formula & symmetry & case & theory & result \\
\hline
Na2BrI & R-3m & - & PBEsol+D3 & speed of sound (shear waves, polycrystal) 1.790 km/s; Debye temperature from elastic constants 194.5 K \\
PtNb$_{2}$S$_{6}$ & P-1 & ordered P-1 structure & r2SCAN+D3(BJ) & density of states within about 0.4 eV of the Fermi energy 0.363 states/eV per atom \\
Au$_{2}$SnBi & P-6m2 & - & LDA & average Fermi velocity 8.412 10⁵ m/s \\
Pb$_{3}$CdSSe$_{3}$ & Imm2 & ε_[100] = -1%, uniaxial & mTASK & electron effective mass m* 0.35 m_0 \\